Simulation summary

With LAK on r2SCAN geometries, we obtain for an O atom (bonded to 2 In and 1 Ga; 2.71 Å from the defect) at an O vacancy holding one H (charge -1; as H on metal; the missing O was bonded to 2 In and 1 Zn; nearest metals Zn at 1.4 Å, Ga at 1.5 Å, In at 2.4 Å, Zn at 2.9 Å and Zn at 3.5 Å) in melt-quenched amorphous InGaZnO4 (quench rate 3 K/ps) (remark: such values missed their lab check; a learned potential made the glass; metals trap two of the electrons, and in HSE06 such forms are almost never as stable as charge +1) a quadrupole coupling C_Q of ¹⁷O of 5.39 MHz.